Computed values

## monoclinic EuBaN2 (C2/m, No. 12)
r2SCAN+rVV10 results
largest atomic moment: 6.32 μB
magnetisation: 0.86 T
size of the spin polarisation at Fermi level: 81 %
lead of parallel spins over the best other order: 5 meV per magnetic atom

## FeCo4Al (C2/m)
DFT (r2SCAN) results
largest atomic moment: 2.99 μB
magnetisation: 1.64 T
size of the spin polarisation at Fermi level: 60 %
lead of parallel spins over the best other order: 59 meV per magnetic atom

## MnFe2Ga3 (Cmmm)
DFT (r2SCAN) results
largest atomic moment: 3.28 μB
magnetisation: 0.00 T
size of the spin polarisation at Fermi level: 0.00 %
lead of parallel spins over the best other order: -103 meV per magnetic atom

## rhombohedral Tc2Ba3O8 (R-3m, No. 166)
DFT (r2SCAN) results
largest atomic moment: 0.87 μB
magnetisation: 0.00 T
lead of parallel spins over the best other order: -6 meV per magnetic atom